DFT results

bare a-HfO2, reaction Ru(dmbd)(CO)3 → RuC9H10O3* (in which its C bonds to the surface's O; Ru(dmbd)(CO)3 = tricarbonyl(2,3-dimethylbutadiene)ruthenium), 1.19 nm² cell, gas at 10 Pa by transition-state theory on rev-vdW-DF2//r²SCAN+rVV10 (remark: this method missed its lab check on sticking probabilities; one patch of a glass that a learned potential made; the product can fall back, so it assumes a further step that takes 1 s) -> log10 of the net turnover frequency in s⁻¹ at 150 °C, neglecting competing reactions -3.7, log10 of the net turnover frequency in s⁻¹ at 250 °C, neglecting competing reactions -6.2, log10 of the net turnover frequency in s⁻¹ at 350 °C, neglecting competing reactions -8.0, log10 of the net turnover frequency in s⁻¹ at 450 °C, neglecting competing reactions -9.2
amorphous SiO2 with 4.1 OH per nm², reaction O-H* + HfCl4 → O-HfCl3* + HCl at a full inhibitor layer of (dimethylamino)dimethyl(3,3,3-trifluoropropyl)silane (bound by SiMe2(C2H4CF3)(NMe2) + H* → SiC5H10F3* + C2H7N; 2.1 per nm²), less one molecule per cell,, 1.45 nm² cell, gas at 10 Pa by transition-state theory on r²SCAN+rVV10 (remark: not checked against measurements; one patch of a glass that a learned potential made; the slab has a lower form; with estimated vibrations) -> log10 of the net turnover frequency in s⁻¹ at 150 °C, neglecting competing reactions 3.2, log10 of the net turnover frequency in s⁻¹ at 250 °C, neglecting competing reactions 2.5, log10 of the net turnover frequency in s⁻¹ at 350 °C, neglecting competing reactions 2.0
Ru(0001)-(2×2)-O (0.25 ML, hcp sites), MoCl5 adsorbed, 1.01 nm² cell, gas at 10 Pa by transition-state theory on rev-vdW-DF2//r²SCAN+rVV10 (remark: not checked against measurements) -> log10 of the equilibrium fractional coverage of the molecular (non-dissociated) precursor state at 250 °C, ignoring its reactions 0.0
amorphous Si3N4 bearing 4.3 fluorine atoms and 4.3 NH groups per square nanometer, tricarbonyl(2,3-dimethylbutadiene)ruthenium adsorbed, 1.16 nm² cell, gas at 10 Pa by transition-state theory on rev-vdW-DF2//r²SCAN+rVV10 (remark: not checked against measurements; one patch of a glass that a learned potential made; the slab has a lower form) -> log10 of the equilibrium fractional coverage of the molecular (non-dissociated) precursor state at 250 °C, ignoring its reactions -8.2
hydroxylated (0001) surface of wurtzite ZnO with 5.6 bridging OH groups per nm², reaction Ru(EtCp)2 → Ru(EtCp)* + EtCp* (Ru(EtCp)2 = bis(ethylcyclopentadienyl)ruthenium) at a full inhibitor layer of (dimethylamino)trimethylsilane (bound by SiMe3(NMe2) + H* → SiC3H9* + C2H7N; 2.8 per nm²), 1.44 nm² cell, gas at 10 Pa by transition-state theory on rev-vdW-DF2//r²SCAN+rVV10 (remark: not checked against measurements; from a constrained structure, not a true saddle; other bonds change too; the final products' energy is unknown; the polar slab has an unscreened field; with estimated vibrations) -> log10 of the net turnover frequency in s⁻¹ at 150 °C, neglecting competing reactions -66.8, log10 of the net turnover frequency in s⁻¹ at 250 °C, neglecting competing reactions -54.2, log10 of the net turnover frequency in s⁻¹ at 350 °C, neglecting competing reactions -45.6
clean W(110) surface, H2O adsorbed on a full inhibitor layer of butanethiol (bound by BuSH → C4H9S* + ½ H2; 6.1 per nm²), 1.48 nm² cell by optB88-vdW//r²SCAN+rVV10 (remark: r2SCAN+rVV10 missed its lab check on layers' densities and losses; includes a rearrangement of the surface) -> adsorption energy for molecular (undissociated) adsorption, negative if favourable -0.02 eV
bare CoSi2(111), ending in a Si-Co-Si trilayer, reaction C5H14NSi* → CH3* + C4H11NSi* at a full inhibitor layer of (dimethylamino)trimethylsilane (bound by SiMe3(NMe2) → SiC5H14N* + H*; 2.7 per nm²), 1.10 nm² cell by rev-vdW-DF2//r²SCAN+rVV10 (remark: r2SCAN+rVV10 missed its lab check on layers' densities and losses; the products may lie far above their lowest places) -> reaction energy before product desorption 0.39 eV
distorted cubic TaN(100), bare, reaction Ta(NMe2)5 → Ta(NMe2)4* + NMe2* (Ta(NMe2)5 = pentakis(dimethylamido)tantalum), 1.54 nm² cell by optB88-vdW//r²SCAN+rVV10 (remark: r2SCAN+rVV10 missed its lab check on barriers; a higher saddle may lie on the way; a structure isn't fully relaxed; its electronic state is in doubt; the adsorbed molecule has a nearly broken bond; the ideal slab's distortion is peculiar to this cell; the saddle covers only part of the step; the saddle may be that of another motion) -> reaction barrier from the adsorbed state 0.13 eV
O-covered TiN(111) (1 ML O in the sites the next N layer would occupy), 1/3 of the O carrying H, reaction O-[C6H11]* + Ru(EtCp)2 → O-Ru(EtCp)* + [C6H11]EtCp (Ru(EtCp)2 = bis(ethylcyclopentadienyl)ruthenium) at a full inhibitor layer of 3-hexyne (bound by hexyne + H* → C6H11*; 3.1 per nm²), 1.62 nm² cell by optB88-vdW//r²SCAN+rVV10 (remark: not checked against measurements; from a constrained structure, not a true saddle; other bonds change too) -> ETS − E(separated reactants) 6.10 eV, reaction barrier from the adsorbed state 6.93 eV
clean Co(0001) surface, reaction HfCl4 → HfCl3* + Cl* at a full inhibitor layer of butylphosphonic acid (bound by BuPO3H2 → PC4H10O3* + ½ H2; 5.4 per nm²), less one molecule per cell,, 1.47 nm² cell, gas at 10 Pa by transition-state theory on r²SCAN+rVV10 (remark: not checked against measurements; from a constrained structure, not a true saddle; the inhibitors move aside, over an unknown barrier; the product can fall back, so it assumes a further step that takes 1 s; the top may be a constrained point on the way into the layer; with estimated vibrations) -> log10 of the net turnover frequency in s⁻¹ at 150 °C, neglecting competing reactions 1.7, log10 of the net turnover frequency in s⁻¹ at 250 °C, neglecting competing reactions -1.0, log10 of the net turnover frequency in s⁻¹ at 350 °C, neglecting competing reactions -2.8
amorphous MoO3 with 4.1 × 10¹⁴ OH/cm² (model of Mo native oxide), reaction O-H* + Ru(EtCp)(dmpd) → O-Ru(dmpd)* + EtCpH (Ru(EtCp)(dmpd) = (2,4-dimethylpentadienyl)(ethylcyclopentadienyl)ruthenium), 1.46 nm² cell, gas at 10 Pa by transition-state theory on HSE06-D3(BJ)//r²SCAN+rVV10 (remark: r2SCAN+rVV10 missed its lab check on sticking probabilities; a spin crossing wasn't calculated; an approximate top, which may be no true saddle; an electron probably moves on adsorption; its electronic state is in doubt; one patch of a glass that a learned potential made; the adsorbed molecule is an ion; the path was followed in a higher electronic state; with estimated vibrations) -> log10 of the net turnover frequency in s⁻¹ at 150 °C, neglecting competing reactions -10.4, log10 of the net turnover frequency in s⁻¹ at 250 °C, neglecting competing reactions -6.1, log10 of the net turnover frequency in s⁻¹ at 350 °C, neglecting competing reactions -3.3, log10 of the net turnover frequency in s⁻¹ at 450 °C, neglecting competing reactions -1.8
clean Cu(111) surface, reaction [C4H9S]* + HfCp(OMe)3 → OMe* + [C4H9S]Hf(C5H5)(OMe)2 (HfCp(OMe)3 = (cyclopentadienyl)trimethoxohafnium) at a full inhibitor layer of butanethiol (bound by BuSH → C4H9S* + ½ H2; 6.1 per nm²), less one molecule per cell,, 1.48 nm² cell by rev-vdW-DF2//r²SCAN+rVV10 (remark: not checked against measurements) -> E(separated products) − E(separated reactants) 1.67 eV
disordered RuO2 layer on Ru(0001), with 3.8 OH per nm² (a model of ruthenium's native oxide), carrying the product of O-H* + MoOF4 → O-MoOF3* + HF, reaction MoOF3* + H2 → MoHF3(OH)*, 1.57 nm² cell by r²SCAN+rVV10 (remark: one patch of a glass that a learned potential made) -> atoms-in-molecules (AIM) charge of the reacting Mo atom at the transition state 2.83 e, atoms-in-molecules (AIM) charge of the reacting O atom at the transition state -0.88 e
bare Pt(111), HfCl4 adsorbed on a full inhibitor layer of butanal (bound by butanal → C4H7O* + ½ H2; 5.4 per nm²), 1.67 nm² cell, gas at 10 Pa by transition-state theory on rev-vdW-DF2//r²SCAN+rVV10 (remark: not checked against measurements; the adsorbed precursor has a lower state, perhaps behind a barrier; the reference layer relaxed to a lower form; with estimated vibrations) -> log10 of the equilibrium fractional coverage of the molecular (non-dissociated) precursor state at 250 °C, ignoring its reactions -10.3
hydroxylated monoclinic ZrO2 (-111) surface with a bridging OH density of 4.5 nm⁻², (benzene)(1,3-cyclohexadiene)ruthenium adsorbed, 1.33 nm² cell, gas at 10 Pa by transition-state theory on r²SCAN+rVV10 (remark: not checked against measurements) -> log10 of the equilibrium fractional coverage of the molecular (non-dissociated) precursor state at 250 °C, ignoring its reactions -5.5
Si(100)-(2×1), with one H on each dimer atom, carrying the product of Si-H* + MoO2Cl2 → Si-MoO2Cl* + HCl (with one of its O inserted into a bond of the surface), reaction MoOCl(μ-O)* + H2 → MoHCl(OH)(μ-O)*, 1.18 nm² cell, gas at 10 Pa by transition-state theory on rev-vdW-DF2//r²SCAN+rVV10 (remark: not checked against measurements; a barrierless path may exist; a spin crossing wasn't calculated; a structure isn't fully relaxed; its electronic state is in doubt; the path runs on past a lower product; the path was followed in a higher electronic state; the precursor's own reaction is doubtful; the product can fall back, so it assumes a further step that takes 1 s) -> log10 of the net turnover frequency in s⁻¹ at 150 °C, neglecting competing reactions -12.1, log10 of the net turnover frequency in s⁻¹ at 250 °C, neglecting competing reactions -11.6, log10 of the net turnover frequency in s⁻¹ at 350 °C, neglecting competing reactions -11.3, log10 of the net turnover frequency in s⁻¹ at 450 °C, neglecting competing reactions -11.0
clean molybdenum (110) versus OH-terminated amorphous HfO2 (6.7 OH/nm²), initial uptake of bis(ethylbenzene)molybdenum with no inhibitor, precursor at 10 Pa by transition-state theory on optB88-vdW//r²SCAN+rVV10 (no better than guessing on published processes) (remark: r2SCAN+rVV10 missed its lab check on sticking probabilities; first steps on ideal surfaces, not a film's selectivity; one patch of a glass that a learned potential made; the limits are for a further step that takes 1 s or no time; this approach missed its lab check on selectivity; uptake on HfO2 may be too low; uptake on Mo(110) may be too high) -> lower limit of the common logarithm of the Mo(110)-to-HfO2 uptake-rate ratio at 150 °C 0.0, lower limit of the common logarithm of the Mo(110)-to-HfO2 uptake-rate ratio at 250 °C 5.8, lower limit of the common logarithm of the Mo(110)-to-HfO2 uptake-rate ratio at 350 °C 5.8, upper end of the range of log10(rate on Mo(110) / rate on HfO2) for uptake at 150 °C 6.9, upper end of the range of log10(rate on Mo(110) / rate on HfO2) for uptake at 250 °C 9.4, upper end of the range of log10(rate on Mo(110) / rate on HfO2) for uptake at 350 °C 10.8
Si0.5Ge0.5(100) carrying OH on the Si and H on the Ge of each dimer, alternately on either side of the row, reaction Ru(tmm)(CO)3 → Ru(tmm)(CO)2* + CO (Ru(tmm)(CO)3 = tricarbonyl(trimethylenemethane)ruthenium), 1.22 nm² cell by HSE06-D3(BJ)//r²SCAN+rVV10 (remark: r2SCAN+rVV10 missed its lab check on barriers; one random arrangement of the alloy) -> reaction barrier from the adsorbed state 1.72 eV, ETS − E(separated reactants) 1.04 eV
clean Mo(110) surface, reaction [C3H4F3S]* + MoO2Cl2 → Cl* + [C3H4F3S]MoO2Cl* at a full inhibitor layer of CF3C2H4SH (bound by CF3C2H4SH → C3H4SF3* + ½ H2; 5.9 per nm²), less one molecule per cell,, 1.54 nm² cell by rev-vdW-DF2//r²SCAN+rVV10 (remark: not checked against measurements; from a constrained structure, not a true saddle; the reference layer relaxed to a lower form; the top may be a constrained point on the way into the layer) -> ETS − E(separated reactants) 0.92 eV
a-WO3 with 4.1 OH/nm² (W native oxide model), reaction Ru(tmm)(CO)3 → Ru(tmm)(CO)2* + CO (Ru(tmm)(CO)3 = tricarbonyl(trimethylenemethane)ruthenium) at a full inhibitor layer of 3-hexyne (bound by hexyne + H* → C6H11*; 2.7 per nm²), 1.46 nm² cell, gas at 10 Pa by transition-state theory on rev-vdW-DF2//r²SCAN+rVV10 (remark: not checked against measurements; from a constrained structure, not a true saddle; one patch of a glass that a learned potential made; with estimated vibrations) -> Arrhenius activation energy Ea with the adsorbed state as initial state, T = 250 °C 2.32 eV, base-10 logarithm of the unimolecular rate constant from the adsorbed state in s⁻¹ at 250 °C -9.3, log10(k_−1/s⁻¹) for the reverse step at 250 °C 10.2, log10 of the fraction of impinging molecules that react at 250 °C -22.4
amorphous Al2O3 surface with 7.2 F atoms per nm², tricarbonyl(trimethylenemethane)ruthenium adsorbed on a full inhibitor layer of (dimethylamino)trimethylsilane (bound by SiMe3(NMe2) → SiMe3(NMe2)*; 0.9 per nm²), 1.11 nm² cell, gas at 10 Pa by transition-state theory on optB88-vdW//r²SCAN+rVV10 (remark: not checked against measurements; one patch of a glass that a learned potential made; the slab has a lower form; with estimated vibrations) -> log10 of the equilibrium fractional coverage of the molecular (non-dissociated) precursor state at 250 °C, ignoring its reactions -4.0
clean Rh(111) surface, reaction MoCl5 → MoCl4* + Cl* at a full inhibitor layer of butanethiol (bound by BuSH → C4H9S* + ½ H2; 7.0 per nm²), 0.99 nm² cell, gas at 10 Pa by transition-state theory on rev-vdW-DF2//r²SCAN+rVV10 (remark: not checked against measurements; a structure isn't fully relaxed; a surface atom is drawn up, over an unknown barrier; from a constrained structure, not a true saddle; its electronic state is in doubt; r2SCAN+rVV10's magnetism here may be an artefact; the adsorbed precursor is ionized, so this holds only at about one per cell; with estimated vibrations) -> base-10 logarithm of the unimolecular rate constant from the adsorbed state in s⁻¹ at 400 °C -25.0
amorphous TiO2 surface with 4.1 OH per nm², after ligand-exchange chemisorption O-H* + Ru(dmpd)2 → O-Ru(dmpd)* + Hdmpd, H2 adsorbed, 1.46 nm² cell, gas at 10 Pa by transition-state theory on optB88-vdW//r²SCAN+rVV10 (remark: not checked against measurements; one patch of a glass that a learned potential made; the precursor's own reaction is doubtful) -> log10 of the equilibrium fractional coverage of the molecular (non-dissociated) precursor state at 250 °C, ignoring its reactions -7.5